DFT results

LiNbIrIn (F-43m) was studied in BLYP, where its electron effective mass equals 0.30 m_e. Within HSE, tetragonal Zn2Mg3O5 (I4/mmm, #139) (+3.6% shear strain between [001] and [100]) is found to have a calculated smallest direct gap of 4.782 eV. Within r²SCAN, tetragonal In3AuZr4 (P4/mmm, #123) is found to have a resistivity from phonons at 300 K (in the basal plane) of 19.37 μΩ cm, a resistivity from phonons at 300 K (along c) of 64.17 μΩ cm and an electrons' mean free path at 300 K of 7.251 nm. Within PET-OMAD-S (machine-learned potential), rhombohedral Zn3Hg2SSe4 (R3m, #160) (+3.6% biaxial strain in the (11-20) plane) (remark: without LO-TO splitting) is found to have a highest zone-center phonon of 282 cm-1. monoclinic Nb4Ti (C2/m, #12) was studied in GGA-PBEsol, where its lowest optical phonon at the zone centre (negative if imaginary) equals 92.28 cm⁻¹. Within r2SCAN+rVV10, monoclinic NbTlOBr4 (C2, #5) (at 4 GPa) is found to have a calculated smallest direct gap of 1.321 eV. Within GGA-PBEsol, tetragonal CuAuBa2 (P4/mmm, #123) is found to have a formation energy of -0.26 eV/atom. CaZnOS (P63mc) (-0.75% uniaxial strain along [11-20]) was studied in r2SCAN+D3(BJ) (remark: without LO-TO splitting), where its highest zone-center phonon equals 630 cm-1.